First-principles data

A defect pair of a hydrogen interstitial defect and an oxygen interstitial (Hᵢ–Oᵢ) in alpha-quartz SiO₂ (charge state -1) was studied in r2SCAN, where its Bader charge of Si (one atom 3.9 Å from the defect's centre) equals 3.23 e. A surface Si atom (bonded to 3 Si, and to C of the adsorbate; 0.4 Å below the adsorbate-free surface's top heavy atom) beside intact adsorbed Pt(MeCp)Me3 on clean Si(100)-p(2×2) with buckled dimers (surface coverage 0.85 nm⁻²) was studied in r2SCAN on r2SCAN+rVV10 geometries (remark: partly dissociated, with a bond stretched by over 18%; at best metastable, as a reacted form is lower), where its Bader charge of Si (ground state) equals 0.49 e and its Bader charge of Si (with the core hole, counting its charge) equals -0.72 e. A Si atom (bonded to 4 I) of gaseous silicon tetraiodide (SiI4) (molecule in vacuo) was studied in r2SCAN on r2SCAN+rVV10 geometries, where its Bader charge of Si (ground state) equals 1.93 e and its Bader charge of Si (with the core hole, counting its charge) equals 0.39 e. Within r2SCAN on r2SCAN+rVV10 geometries, a Si atom (in H2ISi; bonded to 2 H and I, and to 3 Cu of the surface) of reacted SiH2I2 (split into H2ISi (on Cu) and I (on Cu)) on pristine copper (111) substrate (surface coverage 1.14 nm⁻²) (remark: other products may be lower) is found to have a Bader charge of Si (ground state) of 1.51 e, a Bader charge of Si (with the core hole, counting its charge) of 0.55 e and an adsorbate's gain of Bader electrons with the core hole (which overstates the charge transfer) of 1.23. A Si atom (bonded to N and 3 C) of intact adsorbed SiMe3(NMe2) on (0001) face of ruthenium with 25% of its hcp hollows filled by oxygen in a 2×2 superstructure (surface coverage 0.99 nm⁻²) was studied in r2SCAN on r2SCAN+rVV10 geometries, where its Bader charge of Si (ground state) equals 2.84 e. Within r2SCAN, antimony replacing nitrogen (Sb_N) in beta-Si₃N₄ (q = 0, 3-fold coordinated N site, host N–Si bond lengths 1.73–1.74 Å) (remark: leaves out electrons in basins with no nucleus) is found to have a Bader charge of Si (mean over 2 atoms 2.1 Å from the defect's centre) of 2.40 e, a Bader charge of Si (one atom 2.2 Å from the defect's centre) of 2.64 e, a Bader charge of N (mean over 4 atoms 2.9 Å from the defect's centre) of -2.30 e, a Bader charge of N (mean over 2 atoms 3.1 Å from the defect's centre) of -2.31 e, a Bader charge of Si (one atom 3.1 Å from the defect's centre) of 3.06 e and a Bader charge of N (one atom 3.2 Å from the defect's centre) of -2.33 e. Within r2SCAN, a defect pair of fluorine replacing carbon and an oxygen interstitial defect (F_C–Oᵢ) in 4H-SiC (4H polytype, +1 charge state, C site with 4 Si neighbors at 1.89 Å) is found to have a Bader charge of Si (mean over 2 atoms 3.5 Å from the defect's centre) of 2.74 e. A surface Si atom (bonded to 4 Ni and Si, and to Cl of the adsorbate; 0.1 Å above the adsorbate-free surface's top heavy atom) beside reacted SiMe3Cl (split into C3H9Si (on Si) and Cl (on Si)) on clean NiSi(010) (Pnma setting, b the shortest axis) (surface coverage 0.89 nm⁻²) was studied in r2SCAN on r2SCAN+rVV10 geometries (remark: the thin slab distorts; the surface is metastable, as it has a lower form; other products may be lower), where its Bader charge of Si (ground state) equals 0.86 e and its Bader charge of Si (with the core hole, counting its charge) equals 0.08 e.